First-principles data

r²SCAN gives Ni3Pt2 (space group Pm) a net μ_spin (SOC) of 3.12 μB per formula unit.
r²SCAN predicts that HoRuB4 (space group Pbam) has a real dielectric function ε_1(633 nm) of 10 and an imaginary part of the dielectric constant at a wavelength of 633 nm of 15.
r²SCAN predicts that Cu2CdSnS4 (space group Pmn21) has a number of 5p electrons per tin atom in filled states of 2.0, a number of 3p electrons per sulfur atom in filled states of 4.9 and an occupied S 3p band centre relative to the VBM of -4.00 eV.
r2SCAN+rVV10 predicts that Co3RhTe8 (space group C2/m) has a worst-axis resistivity scaling figure of merit ρ_0 × λ of 30.5 ×10⁻¹⁶ Ω m².
r²SCAN gives Pd8Bi2Se (space group C2/m, #12) an interband part of Im ε(ω) at a photon energy of 0.5 eV of 70, an interband part of Im ε(ω) at a photon energy of 0.75 eV of 50, an interband part of Im ε(ω) at a photon energy of 1 eV of 37, an interband part of Im ε(ω) at a photon energy of 1.25 eV of 30, an interband part of Im ε(ω) at a photon energy of 1.5 eV of 26 and an interband part of Im ε(ω) at a photon energy of 2 eV of 21.
r²SCAN gives Sc2Zn6Si3 (space group P-62m, #189) a number of 3d electrons per scandium atom in filled states of 2.1, an occupied Sc 3d band center relative to the Fermi level of -2.35 eV, a number of 3d electrons per zinc atom in filled states of 9.9, an occupied Zn 3d band center relative to the Fermi level of -8.29 eV, a number of 3p electrons per silicon atom in filled states of 3.9 and an occupied Si 3p band center relative to the Fermi level of -3.80 eV.
r²SCAN gives YNiGe2 (space group Cmcm, #63) an average Bader volume per Y atom of 15.7 Å³, an average Bader volume per Ni atom of 14.5 Å³ and an average Bader volume per Ge atom of 20.1 Å³.
r²SCAN gives ScMgPd4Sn2 (space group R-3m, #166) a L* value of 73, an a* coordinate in CIELAB color space of -3, a yellowness (b*) of 4 and a CIELAB chroma C* of 5.
r²SCAN predicts that ZrTi2TaN4 (space group P2/m) has a number of 2p electrons per nitrogen atom in filled states of 4.2 and an occupied N 2p band center relative to the Fermi level of -5.83 eV.
r²SCAN predicts that Ca2Cu7Ga3 (space group P2/m, #10) has an average volume per atom of 15.5 A^3/atom.
r2SCAN+rVV10 gives La6P5F (space group C2/m) a real dielectric function ε_1(633 nm) of 8.3 and an imaginary part of the dielectric constant at a wavelength of 633 nm of 4.8.
r²SCAN predicts that MgPd2Zn2 (space group P4/mbm, #127) has a plasma energy of 6.20 eV, an rms electron group velocity at E_F of 8.14 ×10⁵ m/s, a ρλ of 11.8 ×10⁻¹⁶ Ω m², a ħω_p,min of 5.48 eV, a Drude plasma energy (maximum over directions) of 6.53 eV and a ρλ product along the best axis of 11.8 ×10⁻¹⁶ Ω m².
r²SCAN predicts that YbRh6P4 (space group P-6, #174) has a net magnetization of 0.00 μB/atom.
r²SCAN predicts that ZrCrSi (space group P4/nmm, #129) has a real dielectric function ε_1(633 nm) of 2.9 and an imaginary part of the dielectric constant at a wavelength of 633 nm of 20.
r2SCAN+U predicts that LaCu3Cr4O12 (space group Im-3) has a hull distance of 19 meV per atom and a ρ_calc of 6.18 g/cm^3.
r²SCAN predicts that MoNi12Ge3 (space group P4/mmm, #123) has a worst-axis resistivity scaling figure of merit ρ_0 × λ of 54.7 ×10⁻¹⁶ Ω m².
r2SCAN+rVV10 predicts that Bi7Sb5 (space group Cm) has an average Bader charge of Bi of 0.17 e and an average Bader charge of Sb of -0.23 e.
r²SCAN gives Rb3AmO4 (space group P2/c, #13) an effective electron mass at 3° to the c direction of 2.2 mₑ and a m_e* at 3° from the (100) plane normal of 8.8 mₑ.
r²SCAN predicts that BaSr2Ca9 (space group P4/mmm) has a formation energy per atom of 0.02 eV atom⁻¹.
r²SCAN predicts that La2ZrFe9 (space group R-3m, #166) has a formation energy per atom of 0.12 eV atom⁻¹.
r²SCAN gives PdPt4S8 (space group R-3m) a bare intraband plasma frequency ħω_p of 2.65 eV, a minimum Drude plasma frequency over polarization directions of 1.88 eV, a lowest plasmon energy ħω_pl of 20.89 eV, a solar energy absorption of an opaque layer of 57 %, a VLT (10 nm film) of 35 % and a hyperbolic spectral bandwidth Δ(ħω) of 0.00 eV.
HSE predicts that Zn2AsCl (space group I-42d, #122) has a computed lowest direct bandgap of 2.40 eV and a computed energy gap including spin-orbit interaction of 2.24 eV.
r2SCAN+U gives Mg3NiO4 (space group Pm-3m) an electron effective mass m_n* (density of states) of 3.3 mₑ, a 300 K effective density of conduction-band states N_C of 1.5e+20 per cm³, an energy distance to the next-lowest conduction band with the same spin orientation of 0.63 eV, an effective hole mass of 1.6 mₑ, an effective hole mass for density of states calculations of 12 mₑ and an effective density of states at the valence band edge at 300 K of 1.1e+21 per cm³.
r2SCAN+rVV10 gives Tl3Cr2NpSe6 (space group C2/m, #12) an average Bader charge of Tl of 0.53 e, an average Bader charge of Cr of 1.24 e, an average Bader charge of Np of 1.79 e and an average Bader charge of Se of -0.98 e.
r²SCAN predicts that AgAu6 (space group R-3) has a number of 4d electrons per silver atom in filled states of 9.9, an occupied Ag 4d band center relative to the Fermi level of -4.56 eV, a number of 5d electrons per gold atom in filled states of 9.8 and an occupied Au 5d band center relative to the Fermi level of -4.26 eV.
r²SCAN gives Fe5Co2 (space group I4/mmm, #139) an interband part of Im ε(ω) at a photon energy of 3 eV of 17 and an interband part of Im ε(ω) at a photon energy of 5 eV of 5.4.
r²SCAN predicts that Hf2GaN (space group P63/mmc) has an elastic modulus c11 of 316 GPa, an elastic modulus c12 of 91.5 GPa, an elastic modulus c13 of 111 GPa, an elastic modulus c33 of 284 GPa and an elastic modulus c44 of 125 GPa.
r2SCAN+rVV10 gives NiZr2Te4 (space group Cm, #8) a worst-axis resistivity scaling figure of merit ρ_0 × λ of 147 ×10⁻¹⁶ Ω m².
r2SCAN+rVV10 gives NaCa2Cl5 (space group Cmcm, #63) an energy separation ΔE to the next valence band of 0.19 eV.
r²SCAN gives Ru6ZnSi5 (space group Immm, #71) a L* value of 67, an a* coordinate in CIELAB color space of -3, a yellowness (b*) of -6 and a CIELAB chroma C* of 7.
r²SCAN predicts that Y4GaTeS2 (space group P2/m, #10) has a real dielectric function ε_1(633 nm) of 0.28 and an imaginary part of the dielectric constant at a wavelength of 633 nm of 9.5.
r²SCAN gives PuCuPF (space group P4/nmm, #129) a computed electronic band gap of 0.00 eV.